First-principles data

Compound & Symmetry & Case & Functional & Remark & Result & experiment \\
\hline
WMoO6 & Amm2 & - & DFT-r2SCAN & - & theoretical band gap 0.42 eV & - \\
ordered Cd$_{0.5}$Mg$_{0.5}$S$_{0.5}$Se$_{0.5}$(11$\bar{2}$0) surface & No. 160 & 6.2 Å film & HSE06@PBE & - & ionization energy 6.48 eV & - \\
ordered InP$_{0.5}$Sb$_{0.5}$ & No. 160 & $\mathrm{Se_{Sb}}$, 1 in 7 & DFT (LDA) & - & density of states within about 0.4 eV of the Fermi level 0.141 states/eV per atom & - \\
Si & No. 141 & neutral $\mathrm{O_{i}}$, under +1% of biaxial strain in the (001) plane, 32-atom cell & DFT-r2SCAN & - & theoretical widest gap near the Fermi level 0.745 eV; theoretical gap between filled and empty levels 0.745 eV & undoped Si (Fd-3m): band gap 1.11 eV (300 K) \\
double perovskite MgO$_6$Sr$_2$W(100) surface & No. 87 & 5.5 Å film & CHGNet 0.3.0 (machine-learned potential) & - & surface energy 0.97 J/m² & - \\
PbSeSnTe(100) surface & No. 129 & 6.6 Å film & DFT-HSE06 & - & theoretical smallest direct gap 0.944 eV & - \\
ordered Ga$_{0.5}$Al$_{0.5}$N & No. 31 & - & DFT-PBE & - & elastic Debye temperature 728.1 K & - \\
(001)-oriented Ge2IrNiPd2 surface & P-4m2 & 12.7 Å film & r²SCAN+rVV10 & doubtful: it includes the strain energy of another functional's geometry & surface energy 1.63 J/m² & - \\
Nb$_3$O$_8$Ti(010) surface & No. 65 & 6.9 Å film & PW91 & - & work function 4.11 eV & - \\
O$_3$PdSe & No. 11 & - & HSE06@PBE & - & theoretical smallest direct gap 2.916 eV & - \\
Ga3AlAs4 & Cm & (010) surface, 9.9 Å film & DFT (LDA) & - & surface energy 0.74 J/m² & - \\
ordered GeS$_{0.5}$Se$_{0.5}$ & - & $\mathrm{Sb_{S}}$ (site 1 of 2) in a sheet, 25% Sb & DFT-r2SCAN & doubtful: the moment doesn't fit the electron count, so bands are partly filled on this k-mesh & net spin moment of the cell 0.556 μB; largest spin moment on one atom 0.069 μB & - \\
In2O3 & Pbcn & (010) surface, 11.2 Å film & MACE-MPA-0+D3(BJ) (machine-learned potential) & - & surface energy 1.62 J/m² & - \\
AlGa$_4$N$_3$P$_2$ & No. 160 & - & DFT-PBEsol & - & density of states within about 0.2 eV of the Fermi level 0.046 states/eV per atom; shear modulus (Hill average) 68.54 GPa; Young's modulus (Hill average) 173.9 GPa; elastic constant C11 221.2 GPa; elastic constant C12 72.83 GPa; elastic constant C13 65.86 GPa & - \\
Li$_2$NaPb & No. 225 & - & revTPSS & doubtful & density of states within about 0.4 eV of the Fermi level 0.399 states/eV per atom & - \\
chalcopyrite AgGaTe$_2$ & - & - & DFT (LDA) & - & density 6.206 g/cm³; mean distance to the nearest neighbour 2.638 Å; lattice constant a 6.200 Å; lattice constant c 12.05 Å; mean distance from Ga to its 4 nearest neighbours 2.616 Å & density 6.05 g/cm³ (chalcopyrite, X-ray), a = 6.301, c = 11.96 Å (chalcopyrite, 298 K) \\
Ag$_2$Ni$_3$Sn$_2$ & No. 8 & - & DFT (LDA) & - & density of states within about 0.2 eV of the Fermi level 0.634 states/eV per atom & - \\
ordered GaP$_{0.125}$As$_{0.875}$ & No. 6 & - & DFT-PBEsol & - & theoretical widest gap near the Fermi level 0.566 eV; theoretical gap between filled and empty levels 0.566 eV & - \\
rocksalt BaTe & - & - & DFT-HSE06 & - & theoretical widest gap near the Fermi level 2.310 eV; theoretical gap between filled and empty levels 2.310 eV & - \\
GePtSiZr & No. 31 & - & DFT-r2SCAN & doubtful: it includes the strain energy of another functional's geometry & energy of mixing from ZrPtSi2 and ZrPtGe2 in the Pmn21 structure 17.12 meV/atom & - \\
C$_5$Si$_3$Ti$_2$ & No. 156 & neutral $\mathrm{Vac_{Si}}$ (site 1 of 3), 30-atom cell & DFT-r2SCAN & doubtful & net spin moment of the cell 1.953 μB & - \\
(11-20)-oriented AlBi2O6Ti surface & R-3 & 5.5 Å film & DFT-r2SCAN & - & surface energy 0.49 J/m² & - \\
CoNi & Fd-3m & (001) surface, 5.2 Å film & DFT-PBEsol & - & density of states within about 0.2 eV of the Fermi level 1.440 states/eV per atom; spin polarisation near the Fermi level -74.42 %; largest spin moment on one atom 1.913 μB & - \\
orthorhombic perovskite BaO$_3$Ti & - & neutral $\mathrm{H_{i}}$, 30-atom cell, from the pure elements & DFT-r2SCAN & doubtful: it includes the strain energy of another functional's geometry & formation energy 1.25 eV & - \\
Co2Ni3Al5 & Cmmm & neutral Al-on-Ni antisite (site 1 of 2), 40-atom cell & DFT-PBEsol & - & density of states within about 0.4 eV of the Fermi level 0.469 states/eV per atom & - \\
SiO2 & P1 & - & DFT-PBEsol & - & lattice constant a 4.932 Å; lattice constant b 7.104 Å; lattice constant c 7.109 Å & - \\
AsCuSiZr(100) surface & No. 129 & 9.1 Å film & optB88-vdW & - & theoretical band gap 0.00 eV & - \\
ordered PtGe$_{0.5}$Si$_{0.5}$(100) surface & No. 31 & 3.7 Å film & DFT-PBE & - & work function 4.83 eV & - \\
CV$_2$ & No. 164 & neutral $\mathrm{Va_{V}}$, under +2.25% of biaxial strain in the (0001) plane, 27-atom cell, C-rich & PET-MAD-S 1.6 (machine-learned potential) & - & formation energy 3.69 eV & - \\
KPt2Se3 & R-3m & Cu substituting for Pt (6-fold site), 1 in 8 & PW91 & doubtful: it includes the strain energy of another functional's geometry & substitution energy 1.57 eV & - \\
Al$_4$C$_5$Zr$_2$ & No. 166 & neutral $\mathrm{Vac_{Zr}}$, 33-atom cell & BLYP & - & density of states within about 0.4 eV of the Fermi level 0.353 states/eV per atom & - \\
Ge$_2$LaTi(001) surface & No. 63 & 6.2 Å film & DFT-r2SCAN & doubtful: it includes the strain energy of another functional's geometry & surface energy 1.39 J/m² & - \\